Calculated properties

Crystal, Space group, Case, Functional, Remark, Electron band mass [m_0]
PbMg4S3Se2, Imm2, -, HSE06, -, 1.18
monoclinic YSc6InN8, "C2/m, No. 12", -, r2SCAN, -, 0.31
triclinic C4H5BrClN3, "P-1, No. 2", -, rev-vdW-DF2, doubtful, 4.40
monoclinic C2H12Ga2N2, "P2_1/c, No. 14", [001]–[010] shear strain: +0.75%, rMS-RPBEl, -, 1.08
orthorhombic Hf2SiGeO8, "Cmmm, No. 65", -, r2SCAN, -, 0.44
CuV2O6, Amm2, -, OFR2, doubtful, 4.88
hexagonal AlPO4, "P6_222, No. 180", -, HSE06, -, 0.54
Sr10N4SeS3, P1, -1% biaxial strain in the (010) plane, HSE06, -, 0.30
cubic Rb3CoH6, "Fm-3m, No. 225", "(111) biaxial strain, ε = +1.2%", TASK, -, 0.85
tetragonal Pb2LiCuS2F2, "P-4m2, No. 115", -, HSE06, -, 0.37
monoclinic In3Ga2AlP6, "Pm, No. 6", -, rSCAN, -, 0.13
La2SiO5, C2/c, "+3% biaxial strain in the (001) plane, other dimensions held", HSE06, -, 0.64